Simulation summary

formula & space group & system & functional & remark & result & experimental value \\
\hline
HgCd4S2Te3 & R3m & - & PET-OMAD-S (machine-learned potential) & - & energy of formation -0.38 eV per atom & - \\
CuAu-type CuInS2 & - & biaxially strained by +1.6% in the (001) plane & GW (G0W0 from HSE06) & - & theoretical band gap 0.93 eV & unstrained CuInS2 (chalcopyrite, I-42d): band gap = 1.53 eV \\
In2AlGa5P6As2 & Pm, No. 6 & - & r2SCAN meta-GGA & - & mean distance from the As site to its 4 nearest neighbours 2.444 Å & - \\
AgCuZn4 & C2/m, No. 12 & biaxially strained by -4.5% in the (100) plane & optB86b-vdW & - & density of states within about 0.2 eV of the Fermi level 0.208 states/eV per atom & - \\
LaNiO6I & P312, No. 149 & - & CHGNet 0.3.0 (machine-learned potential) & - & volume 13.8 Å³ per atom & - \\
KRhS2 & R3m, No. 160 & - & DFT (PBEsol) & - & theoretical smallest direct gap 1.152 eV & - \\
Sc4SnTe4 & C2/m, No. 12 & - & DFT (PBEsol) & - & density of states within about 0.2 eV of the Fermi level 0.218 states/eV per atom & - \\
La3Y2LuO9 & P3m1, No. 156 & biaxially strained by -1.5% in the (10-10) plane & r2SCAN meta-GGA & - & energy relative to the unstrained cell 2.168 meV/atom; mean in-plane stress, positive in tension -1.475 GPa & - \\
tetragonal PbO & - & +1% uniaxial deformation along [100] & DFT-LDA & doubtful & hole mass (harmonic mean over directions) 2.044 m_e & - \\
FeCo2Al3 & I4/mmm & I4/mmm order with 56% unlike pairs & HISS & - & density of states within about 0.4 eV of the Fermi level 0.193 states/eV per atom & - \\
rhombohedral double perovskite Ba2BiTaO6 & - & - & DFT (PBEsol) & - & volume 15.6 Å³ per atom & - \\
Hf3NbCN2 & Imm2, No. 44 & -1% uniaxial deformation along [001] & optB88-vdW & - & density of states within about 0.2 eV of the Fermi level 0.464 states/eV per atom & - \\